When a (10-10)-oriented hexagonal ScMnGe surface [P-62m] (5.6 Å thin film) is calculated with HSE (remark: doubtful), the workfunction is 3.32 eV.